| compound | symmetry | case | theory | result |
|---|---|---|---|---|
| Fe5CoPd2Ni2 | P4/mmm | Mn substituting for Fe (next to 4 Co, 4 Fe and 4 Ni), 20% Mn | HSE06 | DOS within ~0.4 eV of E_F 0.341 states/eV per atom; spin polarisation near the Fermi level -41.07 %; total spin moment m_s of the cell 20.54 μB; highest spin magnetic moment among all atomic sites 3.741 μB |
| HgP2 | P-3m1, No. 164 | neutral Hg vacancy defect, cell size N_atoms = 27 | LDA | DOS within ~0.4 eV of E_F 0.052 states/eV per atom |